First-principles data

PET-OMat-S (machine-learned potential) gives tetragonal Ca1 Co1 Fe1 Ge2 (space group I4̄m2) a formation energy of -0.39 eV atom⁻¹.